Calculated properties

Q: What does PBEsol on rescaled r²SCAN geometries give for Br bound to the Ti vacancy in titanium monoaluminide (TiAl) (P4/mmm) (Br adjacent to 4 Ti and 8 Al, including the cost of creating the Ti vacancy, relative to gas-phase Br2 and pure titanium) (remark: not checked against measurements; run without spin, though r2SCAN would give the crystal moments)?
A: The solution energy (without zero-point energy) is 1.67 eV and the solution energy (with zero-point energy from r2SCAN) is 1.68 eV.

Q: What does r²SCAN+rVV10 give for the reaction O-H* + HfCp(NMe2)3 → O-Hf(C5H5)(NMe2)2* + HNMe2 (first ligand exchange) on OH-covered a-HfO2 with 6.7 OH sites per nm² (1.19 nm² supercell) (remark: one patch of a glass that a learned potential made)?
A: The length of the new Hf-O bond in the product is 2.24 Å.

Task: estimate the LAK ΔSCF on r²SCAN geometries result for the O atom (of those within 4 Å) whose 1s level changes most at an O vacancy (charge +2) in amorphous mixed oxide of indium, gallium and zinc in the atomic proportions 2:1:2 (remark: not checked against measurements; a learned potential made the glass; without the cell's charged background, about 0.2 eV higher per unit of positive charge; some sites include a lasting rearrangement of the glass).
Answer: core-level O 1s binding-energy shift (relative to its element's mean in the defect-free film, mean over 31 sites) 0.38 eV, core-level O 1s binding-energy shift (relative to its element's mean in the defect-free film, lowest of 31 sites) -0.71 eV, core-level O 1s binding-energy shift (relative to its element's mean in the defect-free film, highest of 31 sites) 1.10 eV, core-level O 1s binding-energy shift (relative to its element's mean in the defect-free film, mean over the 3 sites where it's bonded to 2 In and 1 Ga) 0.46 eV, core-level O 1s binding-energy shift (relative to its element's mean in the defect-free film, mean over the 5 sites where it's bonded to 2 In, 1 Ga and 1 Zn) 0.56 eV and core-level O 1s binding-energy shift (relative to its element's mean in the defect-free film, mean over the 3 sites where it's bonded to 2 In and 2 Zn) -0.07 eV

Q: What does r²SCAN on r²SCAN+rVV10 geometries give for a C atom (in C4H13AlN; bonded to 3 H and C) of the adsorbed product of the step O-H* + AlH3(NEtMe2) → O-AlH2(NEtMe2)* + H2 on hydroxylated α-Al2O3 (0001) facet with bridge-bonded OH at a surface concentration of 15.3/nm² (adsorption density 0.73 nm⁻²) (remark: the product may have lower forms)?
A: The Bader charge of C (ground state) is 0.05 e, the Bader charge of C (with the core hole, counting its charge) is -1.11 e and the adsorbate's gain of Bader electrons with the core hole (which overstates the charge transfer) is 0.07.

Task: estimate the r²SCAN+rVV10 result for antimony substituting for tellurium in CdMg3Te4 (P-43m) (atomically ordered alloy).
Answer: Bader charge of the Sb atom (defect charge +3) -0.29 e, Bader charge of the Sb atom (defect charge +2) -0.67 e, Bader charge of the Sb atom (defect charge 0) -1.28 e and Bader charge of the Sb atom (defect charge -1) -1.69 e

Task: estimate the GGA-PBEsol result for the band of the Si-O stretch of OH bonded to Si (mixed with the motion of the slab's own bonds; the higher in wavenumber of 2 such; 2 modes per cell) at the reacting site after the step O-Ru(C5H5)* + HCOOH → O-Ru(O2CH)* + CpH (earlier: RuCp2 binds at O-H and loses Cp as CpH) on α-cristobalite SiO2(101) with a single-silanol density of 4.9 nm⁻² (cell area 1.6 nm²) (remark: not checked against measurements; the product may have lower forms).
Answer: infrared intensity (per cell, field normal to the surface) 34 km/mol

Q: What does HSE06 ΔSCF give for a Hf atom (bonded to 6 O at 1.95 to 2.33 Å; 2.2 Å from the defect's centre; 1.1 Å into the monoclinic HfO2 from the interface) at an O vacancy (charge +1; spin moment 1 μB; 0.8 Å into the monoclinic HfO2 from the interface) in a stack of (001)-oriented monoclinic HfO2 on amorphous SiO2 (remark: atoms' shifts narrowly missed their lab check; one small model of the interface; the mean of any spin-split line; includes a move of the unpaired electrons, which photoemission may not show; the frozen core made Hf's shifts 21% too large in test molecules)?
A: The core-level Hf 4f binding-energy shift (relative to the same atom without the defect) is 0.15 eV.

Q: What does r²SCAN+rVV10//rev-vdW-DF2 give for the reaction Ir(hfac)(CO)2* → Ir(CF3C(O)CC(CF3)O)(CO)2* + H* on Ir(211) precovered with 5.5 H per nm² (1.82 nm² cell, hfac: hexafluoroacetylacetonate) (remark: the same calculation in rev-vdW-DF2 missed its lab check on clean surfaces' barriers)?
A: The activation barrier from the adsorbed reactant is 1.36 eV, the energy of the transition state relative to the gas-phase reactant is -2.36 eV and the energy of the transition state less that on the clean surface, both relative to the gas is 1.09 eV.

Q: What does r²SCAN-D4/SMD//B3LYP-D4 give for the aqueous oxidation of the Si-Si bond of Si(AsH2)(SiH3)(OH)-SiH3 (a cluster model of silicon with arsenic) by H2O2 (3 additional explicit water molecules, 1 M etchant, stepwise oxidation) (remark: this method missed its lab check)?
A: The log10 of the Eyring rate per bond in s⁻¹ (25 °C, 1 mol/L of etchant) is 1.2.

Q: What does RPBE on r²SCAN geometries give for copper diffusion via vacancies in AlIr (Pm-3m) (Ir-site substitutional–vacancy pair, vacancy also on the Ir site) (remark: the same calculation in r2SCAN missed its lab check; may not be converged with the cell's size; an upper bound)?
A: The activation energy of diffusion at a fixed vacancy concentration is 4.23 eV.

Task: estimate the GGA-PBEsol result for randomly placed Ta atoms on Al sites in Al (Fm-3m) (12.0 per 100 lattice sites).
Answer: density of states at the Fermi level 0.45 states/(eV atom)

Task: estimate the HSE result for the complex formed by phosphorus substituting for carbon and titanium substituting for silicon in 4H-carborundum (4H polytype, charge 0, spin 1/2, on the quasi-cubic site of C and the quasi-cubic site of Si, about Cs symmetry, nucleus: Si with 4 C at 1.84 to 1.94 Å, 2.69 Å from the atom with the most spin, mean of 2 alike) (remark: not fully relaxed; the isotropic part lacks core polarization).
Answer: principal ²⁹Si hyperfine value (smallest in size) -16.8 MHz, principal ²⁹Si hyperfine value (middle in size) -17.9 MHz and principal ²⁹Si hyperfine value (largest in size) -20.0 MHz